DFT results

According to PBEsol on rescaled r2SCAN geometries, cleavage fracture on (111) planes in ZnS [F-43m, cubic] (cleaved between atomic layers 2.34 Å apart, one surface Zn-terminated and the other S-terminated) (remark: not checked against measurements; may be of another magnetic state) has a peak cohesive stress in unrelaxed cleavage, approximated by the stress at r2SCAN's peak-stress opening of 16.8 GPa.
At the PBEsol on rescaled r2SCAN geometries level, cleavage on the (100) plane of BaTiO3 [P4mm] (tetragonal perovskite structure, cut between atomic planes 1.99 Å apart, with Ti and O outermost on one side and Ba and O on the other) (remark: not checked against measurements; in r2SCAN the structure is unstable, or nearly so, even before it's strained) shows a peak cohesive stress in unrelaxed cleavage, approximated by the stress at r2SCAN's peak-stress opening of 17.9 GPa.
At the PBEsol on rescaled r2SCAN geometries level, cleavage on the (01-12) plane of AlN [P63mc] (wurtzite structure, a corrugated cut whose sides interlock by 0.61 Å, with N outermost on both sides) (remark: not checked against measurements; this cut was chosen for its relaxed work, and a flat one may break fewer bonds) shows a peak cohesive stress in unrelaxed cleavage, approximated by the stress at r2SCAN's peak-stress opening of 57.3 GPa.
At the DFT-r2SCAN level, cleavage fracture on (111) planes in CdTe [F-43m, cubic] (cleaved between atomic layers 2.84 Å apart, one surface Cd-terminated and the other Te-terminated) (remark: not checked against measurements) shows an ideal cleavage strength (rigid separation) of 8.02 GPa and a critical opening δc at peak cohesive stress of 0.64 angstrom.
According to PBEsol on rescaled r2SCAN geometries, cleavage fracture on (311) planes in MgAl2O4 [Fd-3m, cubic] (spinel structure, a cut that shares one atomic plane's atoms between the two sides, with O outermost on both sides) (remark: not checked against measurements; this cut was chosen for its relaxed work, and a flat one may break fewer bonds) has a peak cohesive stress in unrelaxed cleavage, approximated by the stress at r2SCAN's peak-stress opening of 36.5 GPa.
According to r2SCAN+rVV10 on r2SCAN geometries, cleavage along a (0001) plane decorated with H interstitials in SiC [P63mc, hexagonal] (4H polytype, H coverage 12.2 nm⁻² (1 per primitive surface cell), charge-neutral cell, cleaved between atomic planes spaced 1.89 Å apart, one face Si-terminated and the other C-terminated) (remark: not checked against measurements; the guests by themselves already part the crystal) has a peak cohesive stress in unrelaxed cleavage, approximated by the stress at r2SCAN's peak-stress opening of 1.33 GPa and an estimated change in peak cohesive stress (σ_max − σ_max,pure)/σ_max,pure at the r2SCAN peak-traction opening of -97.7 %.